Simulation summary

* Ta3NbC4 in C2/m, ε_[001] = +1%, uniaxial: r2SCAN meta-GGA electronic DOS in a window of about ±0.2 eV centered on the Fermi energy 0.322 states/eV per atom, E_strain 1.680 meV atom⁻¹, uniaxial stress σ (positive in tension) 4.929 GPa
* CuIn in P4/mmm, initialized in the P4/mmm phase: GGA-PBEsol electronic DOS in a window of about ±0.2 eV centered on the Fermi energy 0.341 states/eV per atom, average electron speed at the Fermi level 11.03 10⁵ m/s
* BaCd4La in F-43m, +1.5% uniaxial strain along [001], other dimensions held: GGA-PBEsol electronic DOS in a window of about ±0.2 eV centered on the Fermi energy 0.694 states/eV per atom, E_strain 1.012 meV atom⁻¹, uniaxial stress σ (positive in tension) 1.116 GPa
* FeNiO3 in R-3, ε_biax = -1% in the (10-10) plane: GGA-PBE electronic DOS in a window of about ±0.2 eV centered on the Fermi energy 0.605 states/eV per atom, largest local spin magnetic moment μ_spin 1.270 Bohr magnetons, E_strain 2.018 meV atom⁻¹, average in-plane normal stress (+ tensile, − compressive) -3.345 GPa